Calculated properties

Task: estimate the DFT (LDA) result for the trigonal CoAuAl₃ (112̄0) surface [P3m1] (film thickness 6.1 Å).
Answer: mean NN distance 2.420 Å, distance between the top and bottom atomic planes of the slab 4.253 Å and minimum atomic pair distance r_min 2.314 Å

Q: What does PET-OMat-S (machine-learned potential) give for chlorine replacing sulfur (site 2 of 3) in wurtzite-stannite copper cadmium germanium sulfide [Pmn2₁] (sublattice concentration 1/16)?
A: The substitution energy is 0.3 eV.

Task: estimate the GLLB-SC result for cubic BaSrZrSnO₆ [F4̄3m].
Answer: calculated band gap E_g 7.5 eV

Q: What does r2SCAN+D3(BJ) give for trigonal InGaSe₂ [P3̄m1]?
A: The electron effective mass is 0.13 m_e.